Simulation summary

Tl$_2$ZnF$_4$(100) (I4/mmm), 6.2 Å thick layer by HISS → calculated VBM–CBM gap 4.35 eV
Sc$_3$Pd$_2$ (R$\bar{3}$), lutetium at the scandium position (10-fold site), 1 in every 18 substituted by r2SCAN-L → density of states within about 0.4 eV of the Fermi energy 1.078 states/eV per atom
SrBi$_2$HfS$_4$O$_2$ (P1) by MACE-MPA-0 (machine-learned potential) → polycrystalline shear modulus in the Voigt-Reuss-Hill approximation 15.89 GPa, VRH-averaged elastic modulus E 41.14 GPa, highest Γ-point phonon frequency of the simulation cell 567.6 1/cm, enthalpy of mixing ΔH$_{mix}$ from the R3 end members SrBi$_2$HfO$_6$ and SrBi$_2$HfS$_6$ -10.53 meV atom⁻¹, Poisson's ratio (Voigt–Reuss–Hill average) 0.295, polycrystalline P-wave velocity 3.073 km/s
YAgZrS4 (Imma), I substituting for S (next to 1 Ag, 2 Y and 1 Zr), 1 in 16 by r2SCAN+D3(BJ)-ATM → ΔE$_{sub}$ 0.88 eV
Y2Sc6AlGaN10 (C2) by HLE17 → direction-averaged hole mass m$_h$ (harmonic mean) 0.440 m_0
Al$_4$NAs$_3$ (C2), neutral arsenic-site vacancy (site 2 of 2), supercell of 48 atoms by optB86b-vdW → density of states within about 0.4 eV of the Fermi energy 0.162 states/eV per atom
MoPd4 (I4/m) by r2SCAN meta-GGA → unit-cell edge length a 6.206 Å, lattice parameter c 3.845 Å
TaTe$_3$ (P2$_1$/m), two-dimensional structure, 1 layer thick by r2SCAN+D3(BJ) → formation energy per atom -0.25 eV per atom
FeCoAl$_2$, (110)-oriented film, with a thickness of about 8 Å by r2SCAN meta-GGA → net spin moment 0.52 Bohr magnetons per atom
Sc$_4$BiAsSe$_2$ (P2/m) by r2SCAN meta-GGA → unit-cell edge length a 6.848 Å, lattice parameter b 3.950 Å, lattice parameter c 6.923 Å
Ru$_2$CoNi(11$\bar{2}$0) (P$\bar{6}$m2), 7.8 Å thick layer by GGA-PBEsol → net spin moment 0.49 Bohr magnetons per atom
Sr$_3$Ga$_3$Si$_2$SbO$_{14}$ (P321) by r2SCAN meta-GGA → calculated largest eigenvalue gap in the neighborhood of the Fermi level 4.386 eV, calculated E$_{gap}$ (HOMO-LUMO) 4.386 eV
AuSn$_5$P$_4$(100) (I4/mmm), 3.9 Å thick layer by GGA-PBEsol (remark: doubtful) → density of states within about 0.2 eV of the Fermi energy 0.423 states/eV per atom
RuCo$_2$Ni(11$\bar{2}$0) (P$\bar{6}$m2), 5.1 Å thick layer by HSE06 hybrid DFT (remark: doubtful: the cells may be in different spin or electronic states, so their differences needn't come from the stated change) → density of states within about 0.2 eV of the Fermi energy 0.306 states/eV per atom, degree of spin polarisation around E$_F$ -22.97 %
ZrPdAl5 (P4/mmm), Ni substituting for Pd, 1 in 4 by vdW-DF3-opt1 → density of states within about 0.4 eV of the Fermi energy 0.390 states/eV per atom
BiAlTe$_3$(110) (P2$_1$/m), 11.1 Å thick layer by r2SCAN+D3(BJ)-ATM → specific surface energy 0.30 J m⁻²